Cu2MgS2 (space group P-3m1)
functional: r2SCAN meta-GGA
electronic permittivity by r2SCAN: 7.47

Lu1 O6 Sb1 Sr2 (space group No. 148)
functional: r2SCAN meta-GGA
electronic permittivity by r2SCAN: 3.76